First-principles data

compound	symmetry	system	theory	surface energy [J/m2]
cubic perovskite lanthanum aluminium oxide(210) surface	-	-	r2SCAN	1.71
neodymium scandium oxide (NdScO3)	No. 62	(100) slab	r2SCAN	1.36